- the gas-phase dissociative electron attachment e⁻ + CH2ClCH2Cl → CH2Cl⁻ + CH2Cl, parent molecule: 1,2-dichloroethane: r²SCAN-D4//ωB97X-D3(BJ) (remark: not checked against measurements) thermodynamic threshold (T = 0 K) 2.84 eV
- the gas-phase dissociative ionization e⁻ + InCl2(OMe) → InCl(OMe)⁺ + Cl + 2 e⁻: CCSD(T)//ωB97X-D3(BJ) (remark: not checked against measurements) thermodynamic threshold (T = 0 K) 11.49 eV
- HfCl3⁺ + F + 2e⁻ channel in electron ionization of gaseous HfFCl3: r²SCAN-D4//ωB97X-D3(BJ) (remark: not checked against measurements) thermodynamic threshold (T = 0 K) 14.64 eV
- the gas-phase dissociative electron attachment e⁻ + YI → Y + I⁻: ωB97M-V//ωB97X-D3(BJ) (remark: not checked against measurements; an atom's spin-orbit lowering may be too small) thermodynamic threshold (T = 0 K) 0.62 eV
- the gas-phase dissociative electron attachment e⁻ + MoCpF → MoCp + F⁻: ωB97M-V//ωB97X-D3(BJ) (remark: not checked against measurements) thermodynamic threshold (T = 0 K) 3.17 eV
- the gas-phase dissociative electron attachment e⁻ + GeF3(NH2) → GeF2(NH2) + F⁻: CCSD(T)//ωB97X-D3(BJ) (remark: not checked against measurements) thermodynamic threshold (T = 0 K) 2.16 eV
- the gas-phase dissociative electron attachment e⁻ + MoO2(OH)2 → MoO2(OH)⁻ + OH: r²SCAN-D4//ωB97X-D3(BJ) (remark: not checked against measurements) thermodynamic threshold (T = 0 K) 3.02 eV
- gas-phase dissociative electron attachment e⁻ + Ti(iPr)Cl3 → TiCl3 + iPr⁻: PBE0-D3(BJ)//ωB97X-D3(BJ) (remark: not checked against measurements) thermodynamic threshold (T = 0 K) 2.33 eV
- the gas-phase dissociative electron attachment e⁻ + HNsBu2 → CH3CH2CHNHCH(CH3)CH2CH3⁻ + CH3, parent molecule: di-sec-butylamine: PBE0-D3(BJ)//ωB97X-D3(BJ) (remark: not checked against measurements) thermodynamic threshold (T = 0 K) 3.66 eV
- the gas-phase dissociative ionization e⁻ + PPhCl2 → PCl2⁺ + Ph + 2 e⁻: PBE0-D3(BJ)//ωB97X-D3(BJ) (remark: not checked against measurements) thermodynamic threshold (T = 0 K) 12.00 eV
- gas-phase dissociative ionization e⁻ + ZnMe(OiPr) → ZnMe + OiPr⁺ (rearranged) + 2 e⁻: PBE0-D3(BJ)//ωB97X-D3(BJ) (remark: not checked against measurements) thermodynamic threshold (T = 0 K) 9.27 eV
- gas-phase ion-pair formation e⁻ + AlMe2(nBu) → AlMe2⁻ + nBu⁺ (rearranged) + e⁻: CCSD(T)//ωB97X-D3(BJ) (remark: not checked against measurements) thermodynamic threshold (T = 0 K) 9.52 eV